Calculated properties

formula; case; theory; remark; mean cation–F bond length for F with cation coordination number 3, film interior [Å]; mean Bader charge of F bound to 3 cations inside the film [e]
unsupported 5-cation-layer (111) slab cleaved from ferroelectric o-Hf0.5Zr0.5O2 (Pca21); polar c axis, layer-by-layer Hf/Zr ordering, 4 adsorbed HF per face per 45 Å² surface unit cell; r2SCAN+rVV10; not checked against measurements; 2.28; -0.81